{"compound": "interstitial O in amorphous In-Ga-Zn-O with an In:Ga:Zn atomic ratio of 1:2:1", "system": "at a site where it rests at charge 0 as a peroxide ion, with O bonded to In at 2.11 Å, In at 2.21 Å, and O bonded to Zn at 2.03 Å, Zn at 2.21 Å, In at 2.25 Å", "method": "DFT-r2SCAN", "remark": "a learned potential made the glass; not checked against measurements, and a related check on crystals missed; a single hole may be bound too weakly; one site in one model", "charge-state transition level (0/-1) under the CBM [eV]": 0.33, "charge-state transition level (-1/-2) under the CBM [eV]": 1.00, "charge-state transition level (0/-1) referenced to the VBM [eV]": 1.30, "charge-state transition level (-1/-2) referenced to the VBM [eV]": 0.62}
{"compound": "F_O in low-density a-InGaZnO₄ (4.75 g/cm³)", "system": "O site with bonds of 1.88 Å to Ga, 2.10 and 2.22 Å to In and 2.47 Å to Zn before substitution", "method": "DFT-HSE06", "remark": "a learned potential made the glass; not checked against measurements; one site in one model; may include the glass's own relaxation; includes a lasting rearrangement of the glass; a lower form of another sort isn't counted", "charge-state transition level (+1/-1) under the CBM [eV]": -0.09}
{"compound": "self-trapped holes (a peroxide at charge +2) in amorphous Ga-Zn oxide (Ga:Zn = 1:1)", "system": "arithmetic mean over sites at the VB maximum", "method": "HSE06 (relaxed in HSE06)", "remark": "a learned potential made the glass; not checked against measurements, and a related check on crystals missed", "charge-state transition level (+2/0) under the CBM [eV]": 2.22, "charge-state transition level (+2/+1) under the CBM [eV]": 1.90, "charge-state transition level (+1/0) under the CBM [eV]": 2.54, "charge-state transition level (+2/0) referenced to the VBM [eV]": 0.75, "charge-state transition level (+2/+1) referenced to the VBM [eV]": 1.07, "charge-state transition level (+1/0) referenced to the VBM [eV]": 0.43}
{"compound": "self-trapped holes (a peroxide at charge +2) in amorphous In-Ga-Zn oxide (In:Ga:Zn = 2:3:1)", "system": "on atoms up to a few Å from a valence-band-edge O atom initially bound to Ga at 1.86 Å, Zn at 1.88 Å and In at 2.06 Å", "method": "DD-PBE0", "remark": "a learned potential made the glass; not checked against measurements, and a related check on crystals missed; a single hole may be bound too weakly; one site in one model; a lower form of another sort isn't counted", "charge-state transition level (+2/+1) under the CBM [eV]": 1.68, "charge-state transition level (+2/+1) referenced to the VBM [eV]": 1.94}